{"compound": "GaN", "system": "As replacing N neighboring Mn replacing Ga (As_N–Mn_Ga), charge +1, spin 3/2, about Cs symmetry, nucleus: Ga with 4 N at 1.94 to 1.98 Å, 3.29 Å from the atom with the most spin, mean of 2 alike", "method": "PBEsol on HSE06 geometries", "remark": "the isotropic part lacks core polarization", "isotropic ⁶⁹Ga hyperfine coupling a [MHz]": 36.1, "axial ⁶⁹Ga hyperfine coupling b (A∥ = a + 2b) [MHz]": 1.98}